Simulation summary

crystal & system & theory & remark & defect formation energy at the lowest-energy site (q = -1, OH beside two trapped electrons) [eV] \\
\hline
H_i in a-Ga$_2$O$_3$ & model 4 (180 atoms/cell), Fermi level at E$_C$, reservoir ½H$_2$ & HSE & a learned potential made the glass; not checked against measurements; includes a lasting rearrangement of the glass & -0.23 \\